Computed values

hydrogen interstitial at the interface between type-B NiSi2(111) and Si(111) (areal density 1.95 × 10¹⁴ cm⁻²) was studied in hybrid DFT (HSE06) (remark: another sort of site lies lower; an idealized interface; the same calculation in r2SCAN failed its lab check), where its segregation energy (from the interior of Si) equals -1.38 eV, its segregation energy (from the interior of NiSi2) equals -1.44 eV, its partition energy (inside NiSi2 less inside Si) equals 0.06 eV and its shift of the electron barrier (doped less clean) equals -0.19 eV. boron replacing germanium or silicon at the interface of C49-TiSi2(010) on Si0.5Ge0.5(001) (areal density 1.62 × 10¹⁴ cm⁻²) was studied in hybrid DFT (HSE06) (remark: another sort of site lies lower; the reference site may not be converged; an idealized interface; the same calculation in r2SCAN failed its lab check), where its segregation energy (from the interior of Si0.5Ge0.5) equals -0.47 eV, its segregation energy (from the interior of C49-TiSi2) equals 0.36 eV and its partition energy (inside C49-TiSi2 less inside Si0.5Ge0.5) equals -0.83 eV. Within DFT (r2SCAN), C in place of Ge or Si at the interface of Si0.75Ge0.25 on Si(110) (0.6×10¹⁴ per cm²) (remark: the alloy is an ordered stand-in) is found to have a segregation energy (from the interior of Si) of -0.06 eV, a segregation energy (from the interior of Si0.75Ge0.25) of -0.06 eV and a shift of the band offsets (Si0.75Ge0.25 less Si) of 0.00 eV. Al in place of Si at the interface of Pt2Si(001) on Si(001) (0.84×10¹⁴ per cm²) was studied in DFT (r2SCAN) (remark: the contact is strongly strained; an idealized interface; this method failed its lab check), where its segregation energy (from the interior of Si) equals -1.24 eV and its segregation energy (from the interior of Pt2Si) equals 0.05 eV. Within DFT (r2SCAN), Cu as an interstitial at the interface of In0.5Al0.5As on InP(001) (1.43×10¹⁴ per cm²) is found to have a segregation energy (from the interior of InP) of -0.01 eV, a segregation energy (from the interior of In0.5Al0.5As) of -0.03 eV and a partition energy (inside In0.5Al0.5As less inside InP) of 0.02 eV. NiGe(212)/Ge(001) contact with B dopant atoms on interfacial Ge sites (areal density 1.55 × 10¹⁴ cm⁻²) was studied in hybrid DFT (HSE06) (remark: the contact is strongly strained; this method puts another site lower; an idealized interface; the same calculation in r2SCAN failed its lab check), where its segregation energy (from the interior of Ge) equals -0.22 eV, its segregation energy (from the interior of NiGe) equals -0.62 eV and its partition energy (inside NiGe less inside Ge) equals 0.40 eV. ScSi(010)/Si(001) contact with Ga dopant atoms on interfacial Si sites (areal density 1.69 × 10¹⁴ cm⁻²) was studied in DFT (r2SCAN) (remark: the reference site may not be converged; a lone dopant may differ; an idealized interface; this method failed its lab check), where its segregation energy (from the interior of Si) equals -1.13 eV, its segregation energy (from the interior of ScSi) equals -0.76 eV and its partition energy (inside ScSi less inside Si) equals -0.36 eV. interstitial chlorine segregated at the NiSi(101)/Si(111) interface (areal density 1.95 × 10¹⁴ cm⁻²) was studied in DFT (r2SCAN) (remark: another sort of site lies lower; a lone dopant may differ; an idealized interface; this method failed its lab check), where its segregation energy (from the interior of Si) equals -2.23 eV, its segregation energy (from the interior of NiSi) equals -4.54 eV, its partition energy (inside NiSi less inside Si) equals 2.31 eV and its shift of the electron barrier (doped less clean) equals 0.21 eV.